Computed values

crystal & case & method & remark & adiabatic ionization potential [eV] \\
\hline
gaseous MoF5(hmds) & name: (bis(trimethylsilyl)amido)pentafluoromolybdenum & B2GP-PLYP-D3(BJ)//ωB97X-D3(BJ) & not checked against measurements; the ion is at best metastable & 9.57 \\